The recoil ejection of Ru from the surface of adsorbate-free Ru(101̄0) (kick 25° from the outward normal at a random open azimuth to the Ru atom, which has 8 Ru-Ru bonds to the surface and is outermost, 0.92 nm² cell at 0 K, one trajectory after a recoil of 11.24 eV) was studied in r2SCAN molecular dynamics, where its kinetic energy of the Ru along the normal (at 128.13 fs) equals 1.31 eV, its kinetic energy of the Ru along the normal (at 162.59 fs) equals 0.91 eV and its kinetic energy of the Ru along the normal (at 201.72 fs) equals 0.69 eV.